Computed values

cesium bismuth fluoride CsBi2F7 (space group P-3m1)
functional: r2SCAN+rVV10
mass per unit volume: 7.14 g cm⁻³
E_compound − E_competing phases: 84 meV/atom
crystal binding energy relative to isolated atoms: 3.90 eV/atom